crystal	space group	case	functional	remark	result
Zr8In	I4/mmm	on the lattice of Ti8In	PBEsol	-	DOS within ~0.2 eV of EF 0.829 states/eV per atom
PtAl3	P21/m	-	HSE06	doubtful: it includes the strain energy of another functional's geometry	formation energy from the elements -0.57 eV per atom
Ta2GaC MAX phase	-	+2.4% uniaxial strain along [1-100], other dimensions held	HSE06	-	calculated band gap 0.00 eV
CsRb2BiF6	R3	-0.5% biaxial strain in the (0001) plane	HSEsol	-	calculated direct band gap 6.224 eV; energy difference ΔE with respect to the unstrained lattice 0.169 meV atom⁻¹; mean in-plane normal stress in the tension-positive convention -0.235 GPa